DFT results

With MACE-MPA-0 (machine-learned potential), we obtain for the LaYO₂ (10-10) surface in R-3m, rhombohedral (film 11.0 angstroms in thickness) a surface energy per unit area of 0.51 J m⁻². Calculations on the (11-20) surface of Mg2Cd3S4Te in R3m (8.3 Å film) with optB88-vdW (remark: doubtful: it includes the strain energy of another functional's geometry) yield a surface energy per unit area of 0.55 J m⁻². With optB88-vdW, we obtain for the La₂RhSn₄ (010) surface in Amm2, orthorhombic (film 11.5 angstroms in thickness) (remark: doubtful: it includes the strain energy of another functional's geometry) a surface energy per unit area of 1.03 J m⁻². Calculations on the (110) surface of RuIrCuAl in P4mm (6.1 Å film) with r2SCAN+D3(BJ) yield a surface energy per unit area of 2.72 J m⁻². With PET-OMAD-S (machine-learned potential), we obtain for the In₄PSb₃ (11-20) surface in R3m, rhombohedral (film 6.7 angstroms in thickness) a surface energy per unit area of 0.44 J m⁻². With r2SCAN meta-GGA, we obtain for the YPdBi₂ (100) surface in P4/nmm, tetragonal (film 6.9 angstroms in thickness) a surface energy per unit area of 0.78 J m⁻². With DFT (PBEsol), we obtain for the (100) surface of AgInGeO4 in I-4 (13.5 Å film) a surface energy per unit area of 0.72 J m⁻². With r2SCAN meta-GGA, we obtain for the double perovskite MgLa₂ZrO₆ (010) surface (film 8.6 angstroms in thickness) a surface energy per unit area of 1.27 J m⁻². With r2SCAN+SOC, we obtain for the Pb₂CdSSe₂ (100) surface in I4mm, tetragonal (film 8.4 angstroms in thickness) (remark: doubtful: it includes the strain energy of another functional's geometry) a surface energy per unit area of 0.20 J m⁻². With r2SCAN meta-GGA, we obtain for the (11-20) surface of BaZn2Sb2 in P-3m1 (9.1 Å film) a surface energy per unit area of 0.41 J m⁻². With PET-OMat-S (machine-learned potential), we obtain for the (100) surface of LaPd2GaGe in P4/nmm (6.5 Å film) a surface energy per unit area of 0.97 J m⁻². Calculations on the TlCl (001) surface in Fm-3m, cubic (film 12.7 angstroms in thickness) with r2SCAN meta-GGA yield a surface energy per unit area of 0.07 J m⁻². With rev-vdW-DF2, we obtain for the (100) surface of In2Al3Sb5 in Imm2 (8.9 Å film) (remark: doubtful: it includes the strain energy of another functional's geometry) a surface energy per unit area of 0.59 J m⁻². Calculations on the Nb₅Ru₆Pd (001) surface in Immm, orthorhombic (film 19.1 angstroms in thickness) with DFT (PBEsol) yield a surface energy per unit area of 2.71 J m⁻². Calculations on the FePd₃Cu (100) surface in Cmcm, orthorhombic (film 7.8 angstroms in thickness) with PET-OMat-S (machine-learned potential) yield a surface energy per unit area of 1.63 J m⁻². With DFT (PBEsol), we obtain for the CaCuAl (100) surface in Pnma, orthorhombic (film 10.5 angstroms in thickness) a surface energy per unit area of 1.17 J m⁻². With BLYP, we obtain for the MnHfSb₂ (10-10) surface in P-3m1, trigonal (film 6.9 angstroms in thickness) (remark: doubtful: it includes the strain energy of another functional's geometry) a surface energy per unit area of 0.48 J m⁻². With MACE-MPA-0 (machine-learned potential), we obtain for the LiLa₂TaO₆ (11-20) surface in R-3, rhombohedral (film 8.5 angstroms in thickness) (remark: doubtful: the cells may differ in a second way, such as a distortion that only some of them made, so their differences needn't come from the stated change) a surface energy per unit area of 0.76 J m⁻². With PET-OMAD-S (machine-learned potential), we obtain for the In₂Al₂PAs₃ (11-20) surface in P3m1, trigonal (film 10.3 angstroms in thickness) a surface energy per unit area of 0.54 J m⁻². Calculations on the HfZrAg (110) surface in I4mm, tetragonal (film 9.0 angstroms in thickness) with r2SCAN meta-GGA yield a surface energy per unit area of 1.94 J m⁻². Calculations on the NiCu₂Si (100) surface in I-4m2, tetragonal (film 9.0 angstroms in thickness) with r2SCAN meta-GGA yield a surface energy per unit area of 1.71 J m⁻². Calculations on the YScIr (001) surface in Pnma, orthorhombic (film 12.8 angstroms in thickness) with r2SCAN+rVV10 (remark: doubtful: it includes the strain energy of another functional's geometry) yield a surface energy per unit area of 1.37 J m⁻². Calculations on the Ni₈InSn₂ (001) surface in Immm, orthorhombic (film 16.4 angstroms in thickness) with PET-OMat-S (machine-learned potential) yield a surface energy per unit area of 1.75 J m⁻². With DFT (PBEsol), we obtain for the Pd₂B (010) surface in Pnnm, orthorhombic (film 10.2 angstroms in thickness) a surface energy per unit area of 1.87 J m⁻². With PET-OMat-S (machine-learned potential), we obtain for the Ir₅Pt (010) surface in Cmmm, orthorhombic (film 17.3 angstroms in thickness) a surface energy per unit area of 2.96 J m⁻². Calculations on the MnFeSi₂ (100) surface in P2₁, monoclinic (film 13.3 angstroms in thickness) with HSE06 hybrid DFT (remark: doubtful: it includes the strain energy of another functional's geometry) yield a surface energy per unit area of 1.30 J m⁻². With r2SCAN+rVV10, we obtain for the Ti₅WCo₄ (110) surface in P4/mmm, tetragonal (film 6.4 angstroms in thickness) a surface energy per unit area of 2.50 J m⁻². With MACE-MPA-0 (machine-learned potential), we obtain for the NaCuC₂ (110) surface in P4/mmm, tetragonal (film 10.5 angstroms in thickness) a surface energy per unit area of 0.37 J m⁻². With DFT (PBEsol), we obtain for the (001) surface of Pt7Ag4 in C2/m (20.1 Å film) a surface energy per unit area of 1.83 J m⁻². Calculations on the Zr₄NiP (101) surface in P4/mcc, tetragonal (film 4.1 angstroms in thickness) with DFT (PBEsol) yield a surface energy per unit area of 1.85 J m⁻². Calculations on the Ru₂Ir₂CuAl₃ (11-20) surface in R-3m, rhombohedral (film 8.4 angstroms in thickness) with HSE06 hybrid DFT (remark: doubtful: it includes the strain energy of another functional's geometry) yield a surface energy per unit area of 2.44 J m⁻². Calculations on the HfPt₂Au (110) surface in P4/mmm, tetragonal (film 9.7 angstroms in thickness) with r2SCAN meta-GGA yield a surface energy per unit area of 1.40 J m⁻².